bare TiN(100), reaction MoO2Cl2 → MoO2Cl* + Cl* at a full inhibitor layer of diethyl sulfide (bound by Et2S → C2H5S* + C2H5*; 2.2 per nm²), 1.78 nm² cell; r2SCAN+rVV10 (remark: its electronic state is in doubt); Bader atomic charge of the Ti atom taking part in the reaction, at the transition state: 1.95 e; Bader atomic charge of the Mo atom taking part in the reaction, at the transition state: 2.19 e; Bader atomic charge of the Cl atom taking part in the reaction, at the transition state: -0.64 e
clean C54-TiSi₂(001) surface, reaction Hf(NMe2)4 → C8H23HfN4* + H* (by C-H scission; Hf(NMe2)4 = tetrakis(dimethylamido)hafnium) at a full inhibitor layer of acetylacetone (enol) (bound by Hacac → C5H7O2* + H*; 2.6 per nm²), lateral cell area: 1.57 nm²; r2SCAN+rVV10 (remark: the slab has a lower form); Bader atomic charge of the Ti atom taking part in the reaction, at the transition state: 1.36 e; Bader atomic charge of the Si atom taking part in the reaction, at the transition state: -0.62 e; Bader atomic charge of the C atom taking part in the reaction, at the transition state: 0.52 e; Bader atomic charge of the H atom taking part in the reaction, at the transition state: -0.53 e
amorphous TiO2 with 4.1 OH per nm², reaction MoCl5 → MoCl4* + Cl* at a full inhibitor layer of acetic acid (bound by AcOH + OH* → C2H3O2* + H2O; 4.1 per nm²), less one molecule per cell,, 1.46 nm² cell; r2SCAN+rVV10 (remark: one patch of a glass that a learned potential made); Bader atomic charge of the Ti atom taking part in the reaction, at the transition state: 2.30 e; Bader atomic charge of the O atom taking part in the reaction, at the transition state: -1.03 e; Bader atomic charge of the Mo atom taking part in the reaction, at the transition state: 2.27 e; Bader atomic charge of the Cl atom taking part in the reaction, at the transition state: -0.60 e